{"compound": "rhombohedral IGZO (ZnInGaO4)", "space_group": "R3m", "system": "substitutional Ag impurity at the In site", "method": "DFT (r2SCAN)", "nearest-neighbour Ag–O distance, charge state +2 [angstrom]": 2.05, "Δr(Ag) from the lattice site, q = +2 [angstrom]": 0.01, "nearest-neighbour Ag–O distance, charge state +1 [angstrom]": 2.07, "Δr(Ag) from the lattice site, q = +1 [angstrom]": 0.01, "nearest-neighbour Ag–O distance, charge state 0 [angstrom]": 2.20, "Δr(Ag) from the lattice site, q = 0 [angstrom]": 0.00}
{"compound": "cubic OsAl", "space_group": "Pm-3m", "system": "randomly distributed substitutional Al on Os sites, defect-to-lattice-site ratio 6.1:100, corresponding to 12% of the osmium positions", "method": "DFT (PBEsol)", "typical Os–Os nearest-neighbor distance [angstrom]": 2.98, "typical nearest-neighbor distance from Os to Al [angstrom]": 2.54, "typical Al–Al nearest-neighbor distance [angstrom]": 2.70}